First-principles data

HISS predicts that a near-interface O vacancy plus F at the 4H-SiC(11-20)/SiO2 interface (0.6 Å into the a-SiO2 from interface 1) (remark: one site in one model; not checked against measurements) has a ΔE_r for passivation at E_F = (E_c + E_v)/2 of 4H-SiC (atoms exchanged with F2 molecules, negative = exothermic) of -4.24 eV and a passivation reaction energy (negative if exothermic) from HF, releasing 1/2 H2, Fermi level at mid-gap of 4H-SiC of -1.20 eV.
harmonic transition-state theory on optB88-vdW//rev-vdW-DF2 gives decomposition of adsorbed Ru(C2H5)Cl(CO)3 to adsorbed RuCl(CO)3 and adsorbed C2H5 on Al/Ru-terminated RuAl(110) (remark: the same calculation in rev-vdW-DF2 missed its lab check on barriers) a log₁₀(k_−1/s⁻¹), reverse step, per site with θ = 1 for each reacting adsorbate, T = 300 °C of -1.2.
hybrid DFT (HSE06) gives Ga on Al's site next to Hf on Al's site in theta-Al2O3 (C2/m) (in its lowest form at each charge) (remark: not checked against measurements) a formation energy change ΔE_form at the VBM for defect charge +1 and a -1.5% hydrostatic change in cell volume of 257 meV, a formation energy change ΔE_form at the VBM for defect charge +1 and a +1.5% hydrostatic change in cell volume of -252 meV, a ΔE_form (-2% biaxial strain, (001) plane, q = +1, E_F at VBM) of 520 meV, a ΔE_form (+2% biaxial strain, (001) plane, q = +1, E_F at VBM) of -529 meV, a change in defect formation energy at -1% strain under uniaxial stress along [100], charge state +1, Fermi level at the VBM of 60 meV and a change in defect formation energy at +1% strain under uniaxial stress along [100], charge state +1, Fermi level at the VBM of -62 meV.
r²SCAN+rVV10 on rev-vdW-DF2 geometries gives an ordered monolayer of the amine C6H7N (R-NH2 → RNH2*, R = phenyl) on uncovered β-Ga2O3 (010) surface (1.46 molecules/nm², 1 per cell) (remark: not checked against measurements; the uncoated surface has a lower, rebuilt form) a reaction energy per molecule relative to the uncoated surface and gas-phase molecules (negative = favorable) of -2.11 eV.
RPBE ΔSCF on r²SCAN+rVV10 geometries gives a Si atom (in Cl3Si; bonded to 3 Cl, and to Pt of the surface) of reacted Si2Cl6 (split into Cl3Si (on Pt), Cl2Si (on Pt) and Cl (on Pt)) on bare Pt(111) (coverage 0.94 per nm²) (remark: not checked against measurements; other products may be lower) a work-function-corrected Si 2p3/2 BE shift (adsorbate-free surface Φ added) relative to Si bonded to 3 Cl and Si in gas-phase Si2Cl6 of -2.04 eV.
DFT (PBEsol) predicts that the band of the bend of OH bonded to Si (mixed with the Si-O stretch of OH bonded to Si; motion of the slab's own bonds; the highest in wavenumber of 3 such; one mode per cell) at the reacting site before the step O-H* + O-MoOCl3* → (O)2MoOCl2* + HCl (earlier: MoOCl4 binds at O-H and loses Cl as HCl) on OH-terminated amorphous SiO2 (4.1 OH nm⁻²) (1.5 nm² surface cell) (remark: not checked against measurements; one small patch, and a learned potential made the glass) has an I_IR per cell (E ⊥ surface) of 27 km/mol.
DFT (r2SCAN) predicts that a B–B defect pair (BMg–BMg) in periclase (magnesia) (charge +2, Ci symmetry, local vibrational mode: the 3rd highest of 8, shared by the defect's B and B) has a tilt of the oscillation direction away from ⟨110⟩ for the other B atom of the defect complex of 2 °.
rev-vdW-DF2 predicts that the reaction Ni(tmeda)Cl2* → Ni(CH3N(CH2)CH2CH2N(CH3)CH3)Cl2* + H* on Ni/Si-terminated NiSi(111) precovered with 5.2 Cl per nm² (1.54 nm² cell, tmeda: tetramethylethylenediamine) (remark: this method missed its lab check on clean surfaces' barriers; the layer rearranges into a higher form than its reference, and a lower one may exist; the search may have missed a lower arrangement of the layer; it binds differently on the clean surface) has a ΔE_a,app (covered − clean), with gas-phase reference states of 1.29 eV.
r²SCAN on HSE06 geometries predicts that vanadium replacing Zr in monoclinic zirconium oxide (charge 0, spin 1/2, about C1 symmetry, nucleus: Zr with 7 O at 2.07 to 2.28 Å, 3.31 Å from the atom with the most spin) (remark: not checked against measurements) has a quadrupolar coupling constant of ⁹¹Zr of -29.2 MHz.
one-shot HSE06 on r²SCAN+rVV10 orbitals and geometries gives a free-standing (-101) film of 8 cation layers cut from monoclinic (P21/c) HfO2 (with 4 H2O taken up on each face per 35 Å² cell) (remark: not checked against measurements; some molecules are loosely bound and turn easily; sensitive to the arrangement of H; the k-mesh can miss a band edge) an ionisation energy I (mean of top and bottom faces) of 7.70 eV and an electron affinity averaged over both surfaces of 1.85 eV.
PBE0-D3(BJ)//ωB97X-D3(BJ) predicts that the gas-phase dissociation Nb(tBu)F4 → Nb(tBu)F3 + F (remark: not checked against measurements) has a bond dissociation energy (BDE) at 0 K of 5.20 eV.
DFT (r2SCAN) gives Si on As's site next to a vacancy of Ga in zinc-blende GaAs (F-43m) (net spin 1 μB at charge -1 and 0 μB at charge -2) (remark: one charge is never the lowest (negative U); depends on the cell's size; this method missed its lab check) an E(-/2-) - E_VBM of 0.32 eV and an E_CBM - E(-/2-) of 0.64 eV.
PBEsol ΔSCF on r²SCAN+rVV10 geometries gives a surface Si atom (bonded to 3 N, and to C of the adsorbate; 0.2 Å below the adsorbate-free surface's top heavy atom) beside reacted SiHMe3 (split into C2H7Si (on N and Si) and CH3 (on Si)) on β-Si3N4 (0001) surface without adsorbates (adsorption density 0.67 nm⁻²) (remark: its lab check passed, but had no case like this; the surface is metastable, as it has a lower form; other products may be lower) a binding energy E_b of the silicon 2p3/2 level with respect to the vacuum level of the surface without adsorbates (calibrated to one measured line) of 107.06 eV and a ΔBE(Si 2p3/2) vs. the substrate peak of 0.33 eV.
HISS predicts that an As–vacancy defect pair (AsSi–VSi) in 4H-carborundum (hk configuration on the Si sublattice, M = 1 μB (q = -2) and 0 μB (q = -3), metastable geometry in the -2 charge state) (remark: such barriers missed their lab check, and real ones can be far lower) has an E_b,n (classical, CC diagram, q = -2 before capture) of 0.01 eV and a Marcus-theory energy barrier to electron capture, initial charge -2 of 0.01 eV.
HISS gives P_In near the Al2O3/In-terminated InP(001) interface (d = 0.4 Å from interface 1 on the InP side, upper InP (001) face with cation termination contacting Al2O3, 3×O + 2×P coordination) (remark: one site in one model; one charge is only metastable; the same calculation in HSE06 missed its lab check) a -1/-2 trap level above the InP valence band edge of 1.85 eV.
r²SCAN+rVV10//rev-vdW-DF2 predicts that O2 on ruthenium(10-15) with a Me-amd precoverage of 2.4 per nm² (1.69 nm² cell, Me-amd: N,N'-dimethylacetamidinate) (remark: the same calculation in rev-vdW-DF2 missed its lab check on clean surfaces; an adsorbed state may be short-lived; it may split as it lands) has an adsorption energy (negative values indicate binding) of -2.51 eV.
rev-vdW-DF2 gives the surface reaction WOCl4* → WOCl3* + Cl* on silicon-terminated tetragonal WSi2(112) precovered with 4.8 CH3/nm² (supercell area of 1.24 nm²) (remark: this method missed its lab check on clean surfaces' barriers; the surface itself rearranges; the layer rearranges into a higher form than its reference, and a lower one may exist; the clean surface was searched harder than the layer; DFT didn't follow the whole path; it binds differently on the clean surface; the clean surface's value is doubtful) a ΔE_a,app (covered − clean), with gas-phase reference states of 2.71 eV.
RPBE//rev-vdW-DF2 gives the reaction Al(EtCp)I2* → Al(EtCp)I* + I* on Al-terminated Ni2Al3(10-11) (remark: this method puts whole depositions too far uphill; an adsorbate's ring lies on the surface, and has nearly left its metal) a reaction energy for separately adsorbed reactants and products of -0.44 eV.
r²SCAN on HSE06 geometries gives an Au–Bi defect pair (AuSi–BiSi) in diamond cubic elemental silicon (Fd-3m) (charge +1, spin 3/2, about C3v symmetry, nucleus: Si with 4 Si at 2.35 to 2.36 Å, 5.92 Å from the atom with the most spin, mean of 6 alike) (remark: the ground state is unsure) a spin density integrated over the atom's Voronoi cell of 0.033 electrons.
G0W0@ωB97X-D3(BJ)//ωB97X-D3(BJ) predicts that gaseous MnOBr (name: bromooxomanganese) (remark: not checked against measurements; spin-contaminated) has an ionization energy of occupied level 13, counted from the highest, degenerate levels grouped of 14.7 eV, an ionization energy of occupied level 14, counted from the highest, degenerate levels grouped of 23.5 eV, an ionization energy of occupied level 15, counted from the highest, degenerate levels grouped of 27.9 eV and an ionization energy of occupied level 16, counted from the highest, degenerate levels grouped of 29.7 eV.
r²SCAN on r²SCAN+rVV10 geometries gives γ-InSe (R3m) with Cd on 3.12% of the In sites (5.3×10²⁰ cm⁻³) (bulk layered crystal, periodic array of neutral dopants, site beside 3 Se and 1 In (in its layer's lower half, along z), at the undoped r2SCAN+rVV10 lattice, site symmetry 3m, no spin-orbit coupling) (remark: not checked against measurements) a calculated energy gap of the pure host crystal of 0.809 eV.
HSE06 on r²SCAN+rVV10 geometries gives polar Pca2₁ HfO2 containing Sr on 6.25% of cation sites together with compensating O-site vacancies on 3.12% of O sites ((111) film with ε_xx = ε_yy = 0% in the film plane, one Hf30Sr2O62 SQS supercell, all polar units switched together via the tetragonal phase) (remark: the tetragonal structure is distorted) a calculated VBM–CBM gap (at the transition state) of 5.3 eV.
ωB97X-D3(BJ) predicts that the gas-phase insertion WH2Cp2 + GeH2 → WH(GeH3)Cp2 has a change in entropy from reactants to products at 298 K and 1 bar of -158.7 J/(mol K) and a ΣZPE(products) − ΣZPE(reactants) of 13.8 kJ mol⁻¹.
ωB97X-D3(BJ) gives the transition state of the gas-phase ligand exchange Cu(P(CH3)3)(acac) + BH3 → CuH(P(CH3)3) + BH2OC(CH3)(CHC(CH3)(O)) (singlet path; acac: acetylacetonate) a forming B–O bond length of 1.36 angstrom and a MBO(B···O) for the bond being formed of 1.34.
PBEsol on HSE06 geometries predicts that Hg replacing Si (HgSi) in zinc-blende GeSi (an ordered alloy, charge 0, spin 1, about C3v symmetry, nucleus: Si with 4 Ge at 2.39 to 2.41 Å, 2.39 Å from the atom with the most spin, mean of 6 alike) (remark: the ground state is unsure; the isotropic part lacks core polarization) has an isotropic HFCC of ²⁹Si of -2.12 MHz and an anisotropic HF interaction constant b for ²⁹Si (defined by A∥ = a + 2b) of -1.63 MHz.
LAK on r²SCAN geometries gives a Ga atom (neighbours O at 1.79, 1.88 and 1.90 Å; nearest metal Ga at 2.96 Å; 2.49 Å from the defect) with the most spin in its sphere at an O vacancy holding one H (charge 0; as H on metal; the missing O was bonded to 4 Ga; nearest metals Ga at 1.9 Å, Ga at 2.1 Å, Ga at 2.5 Å, Ga at 2.5 Å and Ga at 2.6 Å) in amorphous In-Ga-O with In:Ga = 1:5 (remark: a learned potential made the glass; it may ionize in a larger cell; this form is never the stable one in HSE06) a s-orbital spin population in the atom's PAW sphere of 0.130 electrons, an on-site p spin magnetisation within the PAW radius of 0.116 electrons and a d component of the site-projected spin magnetisation (PAW sphere) of 0.008 electrons.
optB88-vdW//rev-vdW-DF2 predicts that the transfer of an hfac ligand from adsorbed IrO(hfac) to the Ir(100) surface to leave adsorbed IrO (hfac: hexafluoroacetylacetonate) (remark: this method puts whole depositions too far uphill) has a reaction energy for separately adsorbed reactants and products of -1.08 eV.
rev-vdW-DF2 gives the band of the C-O stretch of O bonded to C and two Mo (the 2nd highest in wavenumber of 3 such; one mode per cell) at the reacting site after the step Ru(dmbd)(CO)3 → Ru(dmbd)(CO)2* + CO* (dmbd = 2,3-dimethylbutadiene) on bare Mo(110) (1.1 nm² cell) (remark: the product may have lower forms) a mean length of the bonds involved in the stretch of 1.339 angstrom.
RPBE + harmonic transition-state theory on rescaled r²SCAN geometries and vibrations gives Cl interstitial migration in TiAl (titanium monoaluminide) (P4/mmm) (fastest diffusion direction [001], 1 bar Cl2, dilute limit assumed, compound formation neglected) (remark: not checked against measurements; run without spin, though r2SCAN would give the crystal moments) a log10 permeability in atoms/(m·s) at 100 °C of -34.4, a log10 permeability in atoms/(m·s) at 400 °C of -11.0 and a log10 permeability in atoms/(m·s) at 800 °C of 0.0.
LAK on r²SCAN geometries predicts that a Zn atom (bonded to 4 O; 3.74 Å from the defect) at an O vacancy (charge +2; the missing O was bonded to 2 Ga and 1 Zn; nearest metals Zn at 2.3 Å, Ga at 2.9 Å, Ga at 2.9 Å, Zn at 3.0 Å and Zn at 3.2 Å) in amorphous Ga-Zn-O with Ga:Zn = 1:5 (remark: such values missed their lab check; a learned potential made the glass; includes a lasting rearrangement of the glass) has a ⁶⁷Zn C_Q of 30.7 MHz.
ωB97X-D3(BJ) gives the product complex of the gas-phase protolysis Ti(N(CH3)2)2Cl2 + HCl → Ti(N(CH3)2)Cl3 + HN(CH3)2 (singlet state) a ΔS with respect to the free reactants at 298 K and 1 bar of -167.3 J/(mol K) and a Hirshfeld group charge Q of the atoms originating from the first reactant of 0.07 e.
DFT (r2SCAN) gives an extra Li atom in amorphous GeS2 (charge 0, mean over cells) (remark: a learned potential made the glass; charge or spin leaves the guest in some cells) a QTAIM charge of Li at the transition state of migration of 0.91 e, a M_tot at the migration TS of 1 Bohr magnetons, a first-neighbor distance of Li at the saddle point for migration of 2.37 angstrom and a saddle-point strain energy of the amorphous network during migration of 1.14 eV.